Computed values

Q: What does HSE06 give for a vacancy of O in monoclinic HfO2 (P21/c) (on the O site with 4 Hf neighbours at a mean 2.20 Å, net spin 1 μB at charge -1 and 2 μB at charge -2) (remark: the spin is unsure; from an extrapolated curve; such values missed their lab check)?
A: The relaxation energy (charge -2, from the geometry of charge -1) is 0.64 eV and the Huang Rhys factor (charge -2, from the geometry of charge -1) is 17.